DFT results

Calculations on Ta4Ni7Ir (C2/m) with MACE-MPA-0 (machine-learned potential) yield an isotropic aggregate V_S of 2.496 km s⁻¹ and an elastic Debye temperature θ_D of 350.5 K.